r²SCAN gives LaMg5P4 in P-3m1 an interband part of Im ε(ω) at a photon energy of 0.5 eV of 0.11, an interband part of Im ε(ω) at a photon energy of 0.75 eV of 0.46, an interband part of Im ε(ω) at a photon energy of 1 eV of 0.83, an interband part of Im ε(ω) at a photon energy of 1.25 eV of 2.7, an interband part of Im ε(ω) at a photon energy of 1.5 eV of 5.0 and an interband part of Im ε(ω) at a photon energy of 2 eV of 1.4.